Q: What does PBEsol give for cubic intermetallic TiNiCuAl (F-43m, No. 216) (-1% (001) biaxial strain)?
A: The lowest zone-center optical phonon frequency (negative if imaginary) is 133.3 cm^-1.

Q: What does PET-OMAD-S (machine-learned potential) give for CuAg3 (Pm-3m)?
A: The lowest zone-center optical phonon frequency (negative if imaginary) is 114.8 cm^-1.

Q: What does HSE06 give for orthorhombic intermetallic Y₂Co₂In (Immm, No. 71) (remark: doubtful: the run may have ended in a false, metastable or unconverged electronic or spin state)?
A: The lowest zone-center optical phonon frequency (negative if imaginary) is -361.9 cm^-1.

Task: estimate the PBEsol result for tetragonal lanthanum carbide.
Answer: lowest zone-center optical phonon frequency (negative if imaginary) 288.1 cm^-1